Computed values

1. VTe4 (space group P4/mcc, tetragonal): GGA-PBEsol cell parameter a 6.373 Å, lattice parameter c 6.670 Å, calculated density 6.882 g cm⁻³, average nearest-neighbor distance ⟨dNN⟩ 2.776 Å, shortest interatomic distance 2.776 Å
2. WHfTe4 (space group Cm): r2SCAN+rVV10 cell parameter a 14.61 Å, b-axis length 3.582 Å, lattice parameter c 6.739 Å, calculated density 8.913 g cm⁻³, average nearest-neighbor distance ⟨dNN⟩ 2.776 Å, β angle of the conventional unit cell 112.7 degrees
3. RuGa2 (space group Fddd, orthorhombic), indium dopant on a gallium site, substituted fraction x = 1/32: r²SCAN cell parameter a 4.746 Å, b-axis length 8.213 Å, lattice parameter c 8.706 Å, mean distance between the dopant and its 10 nearest neighbours 2.741 Å, change in cell volume per atom 1.032 %
4. Ca2Pt3InGa4 (space group C222, orthorhombic), germanium dopant on a gallium site (site 1 of 3), substituted fraction x = 1/12: r²SCAN cell parameter a 5.999 Å, b-axis length 5.994 Å, lattice parameter c 10.89 Å, mean distance between the dopant and its 4 nearest neighbours 2.507 Å, change in cell volume per atom 0.120 %